First-principles data

We ran r2SCAN+rVV10 on K₂Sc₂HfTe₆ (C2/m, No. 12) and found that its mean Bader charge (K) is 0.80 e, its mean Bader charge (Sc) is 1.70 e, its mean Bader charge (Hf) is 1.90 e and its mean Bader charge (Te) is -1.15 e.